Crystal & System & Functional & Remark & Result \\
\hline
wurtzite-type Al0.75Sc0.25N with magnesium substituted on 8.33% and zirconium on 8.33% of the cation sites & stress-free, Al28Sc12Zr4Mg4N48 SQS supercell, one configuration & LDA & - & c-axis longitudinal speed of sound under open-circuit conditions 8.05 km/s \\
amorphous In-Ga oxide (In:Ga = 3:1) & In atom (bonded to 6 O; 3.54 Å from the defect) at interstitial H (charge -1; as H on metal; nearest metals In at 1.8 Å, In at 2.2 Å, In at 2.5 Å, In at 3.0 Å and In at 3.1 Å) & r²SCAN & not checked against measurements; a learned potential made the glass; usually not the lowest form at this charge; without the cell's charged background, about 0.2 eV higher per unit of positive charge; with the core hole its sign may differ & ΔE_B(In 1s, initial state) with respect to the pristine-film In average -0.53 eV; initial-state In 1s core-level shift (CLS) from the same atom's binding energy in the pristine structure -0.04 eV \\